DFT results

Formula & Case & Theory & Remark & Height of the mobile cation above the layer's middle [Å] \\
\hline
single-layer CuLaP$_2$Se$_6$ with the CuInP$_2$S$_6$ structure & relaxed from a polar start, dipole pointing up & LDA & the same calculation in r2SCAN+rVV10 missed its lab check; another form is lower than the polar one & 1.212 \\
a CuInP2S6-type monolayer of CuYP2Se6 & relaxed from a polar start, dipole pointing up & LDA & the same calculation in r2SCAN+rVV10 missed its lab check; another form is lower than the polar one & 1.115 \\
single-layer CuInP$_2$Se$_6$ with the CuInP$_2$S$_6$ structure & at +2% biaxial strain, relaxed from a polar start, dipole pointing up & PBEsol & the same calculation in r2SCAN+rVV10 missed its lab check & 1.303 \\